Calculated properties

Formula & Symmetry & Case & Theory & Remark & Result & experimental value \\
\hline
SrGaSnH & P3m1, no. 156 & (01-12) facet & r²SCAN+rVV10 & may be polar & surface energy 0.91 J/m² & - \\
Ra5Nb4O15 & P-3m1, no. 164 & - & r²SCAN & - & electronic permittivity by r2SCAN 4.61 & - \\
RhPdPb4 & I422 & - & r²SCAN+rVV10 & - & energy of formation -0.16 eV per atom & - \\
Fe8Co2Si & R-3m, no. 166 & - & r²SCAN & - & volume 11.3 Å³ per atom & - \\
In2Si2O7 & C2/m & - & r²SCAN+rVV10, averaged at 300 K & - & mean hole mass 5.39 mₑ & - \\
IrP3O9 & P-1, no. 2 & - & HSE06 & - & calculated least direct gap 4.28 eV & - \\
TlSe-type TlInSe2 & - & - & HSE06 & - & calculated least direct gap 0.42 eV; density 6.85 g/cm³ & smallest direct gap 1.36 eV (TlSe type, single crystal, forbidden direct transition fit, optical absorption), density 7.18 g/cm³ (tetragonal, single crystal, 293 K) \\
Co2NbGa & Fm-3m & (110) surface & r²SCAN & - & adsorption energy of H2O by r2SCAN -1.03 eV; adsorption energy of NH3 by r2SCAN -1.28 eV; adsorption energy of H2O less that of NH3 by r2SCAN 0.248 eV & - \\